formula	symmetry	theory	result
VFe4Ga	C2/m	DFT (r2SCAN)	bare plasma frequency ωpl 3.68 eV; vF,rms 3.29 ×10⁵ m/s; product of electrical resistivity ρ and carrier mean free path λ 14.0 ×10⁻¹⁶ Ω m²; smallest principal plasma frequency 3.28 eV; ħω_p (max) 4.05 eV; resistivity × MFP along the best axis 12.4 ×10⁻¹⁶ Ω m²
Sr6GaN	C2/m	r2SCAN+rVV10	bare plasma frequency ωpl 2.04 eV; vF,rms 3.07 ×10⁵ m/s; product of electrical resistivity ρ and carrier mean free path λ 38.7 ×10⁻¹⁶ Ω m²; smallest principal plasma frequency 1.53 eV; ħω_p (max) 2.34 eV; resistivity × MFP along the best axis 31.5 ×10⁻¹⁶ Ω m²
ZrVAg	P4/nmm	DFT (r2SCAN)	bare plasma frequency ωpl 3.04 eV; vF,rms 2.72 ×10⁵ m/s; product of electrical resistivity ρ and carrier mean free path λ 16.8 ×10⁻¹⁶ Ω m²; smallest principal plasma frequency 2.07 eV; ħω_p (max) 3.42 eV; resistivity × MFP along the best axis 13.5 ×10⁻¹⁶ Ω m²
Y2Ir5P2	P4/mmm	DFT (r2SCAN)	bare plasma frequency ωpl 3.20 eV; vF,rms 4.65 ×10⁵ m/s; product of electrical resistivity ρ and carrier mean free path λ 24.0 ×10⁻¹⁶ Ω m²; smallest principal plasma frequency 2.78 eV; ħω_p (max) 3.39 eV; resistivity × MFP along the best axis 20.7 ×10⁻¹⁶ Ω m²
Ta3V2Ge3	P63/mcm	DFT (r2SCAN)	bare plasma frequency ωpl 1.89 eV; vF,rms 1.87 ×10⁵ m/s; product of electrical resistivity ρ and carrier mean free path λ 29.1 ×10⁻¹⁶ Ω m²; smallest principal plasma frequency 1.79 eV; ħω_p (max) 2.08 eV; resistivity × MFP along the best axis 26.0 ×10⁻¹⁶ Ω m²
La4Rh2Ir	Fdd2	DFT (r2SCAN)	bare plasma frequency ωpl 1.95 eV; vF,rms 2.58 ×10⁵ m/s; product of electrical resistivity ρ and carrier mean free path λ 37.1 ×10⁻¹⁶ Ω m²; smallest principal plasma frequency 1.79 eV; ħω_p (max) 2.19 eV; resistivity × MFP along the best axis 30.5 ×10⁻¹⁶ Ω m²
NiPtAg2	P4mm	DFT (r2SCAN)	bare plasma frequency ωpl 4.87 eV; vF,rms 4.96 ×10⁵ m/s; product of electrical resistivity ρ and carrier mean free path λ 11.9 ×10⁻¹⁶ Ω m²; smallest principal plasma frequency 3.37 eV; ħω_p (max) 5.46 eV; resistivity × MFP along the best axis 9.22 ×10⁻¹⁶ Ω m²
Mg2IrAu	Fm-3m	DFT (r2SCAN)	bare plasma frequency ωpl 6.56 eV; vF,rms 8.03 ×10⁵ m/s; product of electrical resistivity ρ and carrier mean free path λ 10.2 ×10⁻¹⁶ Ω m²
YGaSn	I41md	DFT (r2SCAN)	bare plasma frequency ωpl 4.13 eV; vF,rms 6.16 ×10⁵ m/s; product of electrical resistivity ρ and carrier mean free path λ 18.8 ×10⁻¹⁶ Ω m²; smallest principal plasma frequency 3.94 eV; ħω_p (max) 4.49 eV; resistivity × MFP along the best axis 17.1 ×10⁻¹⁶ Ω m²
ScPtAl	Pnma	DFT (r2SCAN)	bare plasma frequency ωpl 3.73 eV; vF,rms 4.62 ×10⁵ m/s; product of electrical resistivity ρ and carrier mean free path λ 17.8 ×10⁻¹⁶ Ω m²; smallest principal plasma frequency 2.84 eV; ħω_p (max) 4.21 eV; resistivity × MFP along the best axis 14.9 ×10⁻¹⁶ Ω m²
Mg2PdPt5	Pbam	DFT (r2SCAN)	bare plasma frequency ωpl 5.04 eV; vF,rms 3.71 ×10⁵ m/s; product of electrical resistivity ρ and carrier mean free path λ 8.15 ×10⁻¹⁶ Ω m²; smallest principal plasma frequency 4.73 eV; ħω_p (max) 5.21 eV; resistivity × MFP along the best axis 7.73 ×10⁻¹⁶ Ω m²
Ag4AuSe2	Cc	DFT (r2SCAN)	bare plasma frequency ωpl 2.10 eV; vF,rms 3.17 ×10⁵ m/s; product of electrical resistivity ρ and carrier mean free path λ 38.0 ×10⁻¹⁶ Ω m²; smallest principal plasma frequency 1.53 eV; ħω_p (max) 2.59 eV; resistivity × MFP along the best axis 26.4 ×10⁻¹⁶ Ω m²
Hf2ZnIn	P4/mmm	DFT (r2SCAN)	bare plasma frequency ωpl 4.04 eV; vF,rms 3.95 ×10⁵ m/s; product of electrical resistivity ρ and carrier mean free path λ 13.1 ×10⁻¹⁶ Ω m²; smallest principal plasma frequency 2.89 eV; ħω_p (max) 4.50 eV; resistivity × MFP along the best axis 11.1 ×10⁻¹⁶ Ω m²
Sc4SnS2	Cmcm	DFT (r2SCAN)	bare plasma frequency ωpl 2.74 eV; vF,rms 3.12 ×10⁵ m/s; product of electrical resistivity ρ and carrier mean free path λ 21.3 ×10⁻¹⁶ Ω m²; smallest principal plasma frequency 2.16 eV; ħω_p (max) 3.36 eV; resistivity × MFP along the best axis 14.2 ×10⁻¹⁶ Ω m²
BaFe2Al3	Cmcm	DFT (r2SCAN)	bare plasma frequency ωpl 1.62 eV; vF,rms 1.81 ×10⁵ m/s; product of electrical resistivity ρ and carrier mean free path λ 37.4 ×10⁻¹⁶ Ω m²; smallest principal plasma frequency 1.41 eV; ħω_p (max) 1.97 eV; resistivity × MFP along the best axis 26.1 ×10⁻¹⁶ Ω m²
SrMg2InSn	I4mm	DFT (r2SCAN)	bare plasma frequency ωpl 4.05 eV; vF,rms 8.66 ×10⁵ m/s; product of electrical resistivity ρ and carrier mean free path λ 26.6 ×10⁻¹⁶ Ω m²; smallest principal plasma frequency 2.70 eV; ħω_p (max) 4.58 eV; resistivity × MFP along the best axis 21.1 ×10⁻¹⁶ Ω m²
Nb5W	Cmmm	DFT (r2SCAN)	bare plasma frequency ωpl 7.60 eV; vF,rms 5.80 ×10⁵ m/s; product of electrical resistivity ρ and carrier mean free path λ 5.33 ×10⁻¹⁶ Ω m²; smallest principal plasma frequency 7.17 eV; ħω_p (max) 8.31 eV; resistivity × MFP along the best axis 4.48 ×10⁻¹⁶ Ω m²
NaIr4P12	Im-3	DFT (r2SCAN)	bare plasma frequency ωpl 1.71 eV; vF,rms 1.78 ×10⁵ m/s; product of electrical resistivity ρ and carrier mean free path λ 35.2 ×10⁻¹⁶ Ω m²
ScZrCoZn	F-43m	DFT (r2SCAN)	bare plasma frequency ωpl 3.72 eV; vF,rms 3.96 ×10⁵ m/s; product of electrical resistivity ρ and carrier mean free path λ 15.2 ×10⁻¹⁶ Ω m²; spin polarization P of the electric current 46 %
Sc3IrSi3	C2/m	DFT (r2SCAN)	bare plasma frequency ωpl 2.35 eV; vF,rms 2.86 ×10⁵ m/s; product of electrical resistivity ρ and carrier mean free path λ 27.1 ×10⁻¹⁶ Ω m²; smallest principal plasma frequency 2.18 eV; ħω_p (max) 2.57 eV; resistivity × MFP along the best axis 22.7 ×10⁻¹⁶ Ω m²
ScCoRuGe	F-43m	DFT (r2SCAN)	bare plasma frequency ωpl 1.46 eV; vF,rms 3.15 ×10⁵ m/s; product of electrical resistivity ρ and carrier mean free path λ 91.2 ×10⁻¹⁶ Ω m²
Ba5Pt2In	I4/mcm	DFT (r2SCAN)	bare plasma frequency ωpl 1.86 eV; vF,rms 2.59 ×10⁵ m/s; product of electrical resistivity ρ and carrier mean free path λ 40.5 ×10⁻¹⁶ Ω m²; smallest principal plasma frequency 1.48 eV; ħω_p (max) 2.02 eV; resistivity × MFP along the best axis 34.3 ×10⁻¹⁶ Ω m²
LaTc2Si2B	P4/mmm	DFT (r2SCAN)	bare plasma frequency ωpl 2.14 eV; vF,rms 3.21 ×10⁵ m/s; product of electrical resistivity ρ and carrier mean free path λ 37.1 ×10⁻¹⁶ Ω m²; smallest principal plasma frequency 1.91 eV; ħω_p (max) 2.24 eV; resistivity × MFP along the best axis 31.8 ×10⁻¹⁶ Ω m²
Sr2Pd4AuBi3	P-4m2	r2SCAN+rVV10	bare plasma frequency ωpl 4.12 eV; vF,rms 5.96 ×10⁵ m/s; product of electrical resistivity ρ and carrier mean free path λ 18.0 ×10⁻¹⁶ Ω m²; smallest principal plasma frequency 2.79 eV; ħω_p (max) 4.65 eV; resistivity × MFP along the best axis 14.4 ×10⁻¹⁶ Ω m²